Q: What does r2SCAN meta-GGA give for Ca2CdN2 (space group I4/mmm)?
A: The (∂Eg/∂T)_V at T ≈ 300 K (fixed cell, r²SCAN phonons) is -0.177 meV/K.